Calculated properties

| Crystal | Case | Theory | Remark | Result |
|---|---|---|---|---|
| IrAl(110) slab with Al/Ir termination and a CO adsorbate layer | surface cell area 1.02 nm² | rev-vdW-DF2 | - | work function (1.0 per nm²) 5.33 eV; mean Bader charge per adsorbate (1.0 per nm²) -0.19 e; work function (3.9 per nm²) 5.54 eV; mean Bader charge per adsorbate (3.9 per nm²) -0.18 e; work function (5.9 per nm²) 5.51 eV; mean Bader charge per adsorbate (5.9 per nm²) -0.18 e |
| bare C54-TiSi2(001) | full inhibitor layer of acetic acid (bound by AcOH → C2H3O2* + H*), 1.57 nm² cell, 3.2 molecules per nm² | r2SCAN+rVV10 | the slab has a lower form | work function 3.73 eV |